Gd₂MgHfO₆(111) (Ibca, #73) by HSE06, as a correction to r2SCAN => electron affinity (EA) from the HSE06 hybrid functional 1.63 eV, IP_HSE06 6.73 eV
RbNa₂LiSc₄O₈(0001) (R3̄m, #166) by HSE06, as a correction to r2SCAN => electron affinity (EA) from the HSE06 hybrid functional -3.54 eV, IP (HSE06, most stable facet) 1.57 eV
lanthanum oxynitrate (LaO(NO₃)) (P6̄2m, #189), (101̄0) slab by HSE06, as a correction to r2SCAN => electron affinity (EA) from the HSE06 hybrid functional 4.23 eV
K₃DySc₂O₆(131) (C2/m, #12) by HSE06, as a correction to r2SCAN (remark: 4f levels left out) => electron affinity (EA) from the HSE06 hybrid functional -0.48 eV, IP (HSE06, most stable facet) 4.91 eV
ThHf₂O₆(311̄) (C2/c, #15) by HSE06, as a correction to r2SCAN (remark: about 0.9 eV less on a face of like energy) => electron affinity (EA) from the HSE06 hybrid functional 1.59 eV, IP_HSE06 7.80 eV
YAlO3 (P63cm), (11-20) surface by HSE06, as a correction to r2SCAN => electron affinity (EA) from the HSE06 hybrid functional 1.15 eV, IP_HSE06 6.84 eV
cesium hydrogen selenide (CsSeH) (Cmc2₁, #36), (010) slab by HSE06, as a correction to r2SCAN => electron affinity (EA) from the HSE06 hybrid functional 0.98 eV, IP (HSE06, most stable facet) 4.74 eV
orthorhombic lanthanum yttrium oxide(100) (Pnma, #62) by HSE06, as a correction to r2SCAN (remark: about 0.3 eV more on a face of like energy) => electron affinity (EA) from the HSE06 hybrid functional 0.06 eV, IP (HSE06, most stable facet) 6.40 eV
Ca₂ErTaO₆(112̄0) (R3, #146) by HSE06, as a correction to r2SCAN (remark: 4f levels left out) => electron affinity (EA) from the HSE06 hybrid functional 1.06 eV, IP_HSE06 7.14 eV
K2LaTh5O11N (P21/m), (102) surface by HSE06, as a correction to r2SCAN (remark: a learned potential puts a cut that couldn't be used 0.11 J/m² lower) => electron affinity (EA) from the HSE06 hybrid functional 0.76 eV, IP (HSE06, most stable facet) 4.70 eV
LaY₇O₁₂(011) (C2/c, #15) by HSE06, as a correction to r2SCAN => electron affinity (EA) from the HSE06 hybrid functional 1.07 eV, IP (HSE06, most stable facet) 6.67 eV
rhombohedral perovskite lanthanum aluminate(112̄0) by HSE06, as a correction to r2SCAN (remark: about 1.3 eV less on a face of like energy) => electron affinity (EA) from the HSE06 hybrid functional 2.03 eV, IP_HSE06 7.51 eV
cubic La2O3 (Ia-3), (111) surface by HSE06, as a correction to r2SCAN => electron affinity (EA) from the HSE06 hybrid functional 0.98 eV, IP_HSE06 5.93 eV; vs experiment: La2O3 (P-3m1): electron affinity 1.9 eV